Simulation summary

[PBEsol] TiRuRhAl intermetallic (P4mm): isotropic Poisson ratio (VRH) = 0.289, aggregate compressional wave velocity V_P = 6.585 km s⁻¹, polycrystalline shear wave velocity = 3.586 km s⁻¹, θ_D^el = 497.2 K
[LDA] alpha-calcium metal: isotropic Poisson ratio (VRH) = 0.311, aggregate compressional wave velocity V_P = 4.527 km s⁻¹, polycrystalline shear wave velocity = 2.369 km s⁻¹, θ_D^el = 235.4 K [observed: Poisson's ratio 0.31 (348 K), longitudinal speed of sound 4180 m/s, or 4.18 km/s (fcc (A1), 348 K), transverse speed of sound 2210 m/s (fcc (A1), 348 K), Debye temperature 226 K (calorimetric, fitted to heat capacity curve)]
[PBEsol] Mn (Fm-3m) (remark: doubtful): isotropic Poisson ratio (VRH) = 0.306, aggregate compressional wave velocity V_P = 7.519 km s⁻¹, polycrystalline shear wave velocity = 3.978 km s⁻¹, θ_D^el = 607.3 K [observed: Mn (A12, I-43m): longitudinal speed of sound 5560 m/s, or 5.56 km/s, transverse speed of sound 3280 m/s; Mn (cubic, I-43m): Debye temperature 400 K (mean value); Mn (α, complex cubic, I-43m): Poisson's ratio 0.24]
[LDA] rocksalt hafnium mononitride: isotropic Poisson ratio (VRH) = 0.255, aggregate compressional wave velocity V_P = 6.189 km s⁻¹, polycrystalline shear wave velocity = 3.547 km s⁻¹, θ_D^el = 525.3 K [observed: Poisson's ratio 0.25 (cubic), Debye temperature 421 K (calorimetric)]